## S(001) (Cmmm), 7.7 Å thin film
LDA results
D(E) averaged from about 0.2 eV below to about 0.2 eV above EF: 0.468 states/eV per atom

## Cu2TlTe2(101) (I4/mmm), 11.7 Å thin film
r2SCAN results
D(E) averaged from about 0.2 eV below to about 0.2 eV above EF: 0.419 states/eV per atom

## Pd3Li(111) (Pm-3m), 4.5 Å thin film
PBE results
D(E) averaged from about 0.2 eV below to about 0.2 eV above EF: 1.106 states/eV per atom

## PbSi2Ge3(010) (Imm2), 18.4 Å thin film
AM05 results
D(E) averaged from about 0.2 eV below to about 0.2 eV above EF: 0.316 states/eV per atom

## NbAsP, (100) film, about 8 Å thick (on the ordered crystal's own axes)
optB86b-vdW results
D(E) averaged from about 0.2 eV below to about 0.2 eV above EF: 0.430 states/eV per atom

## Zn3SiSe (P3m1), atomically thin sheet, 1 monolayer
r2SCAN+rVV10 results
D(E) averaged from about 0.2 eV below to about 0.2 eV above EF: 0.165 states/eV per atom

## AuTl2 (I4/mcm)
r2SCAN results
D(E) averaged from about 0.2 eV below to about 0.2 eV above EF: 0.371 states/eV per atom

## Zr3Ga2(100) (P4/mbm), 7.3 Å thin film
PBE results
D(E) averaged from about 0.2 eV below to about 0.2 eV above EF: 1.370 states/eV per atom